Within DFT (PBEsol), the band of the antisymmetric C-H stretch of CH3 bonded to Si (4 modes per cell) at the reacting site after the step O-H* + SiMe3(OMe) → O-SiMe2(OMe)* + CH4 on a-SiO2 with 4.1 surface OH sites per nm² (cell area 1.5 nm²) (remark: not checked against measurements; one small patch, and a learned potential made the glass; the product may have lower forms; rough, from few k-points) is found to have an infrared intensity (per cell, summed over both in-plane directions) of 1500 km/mol.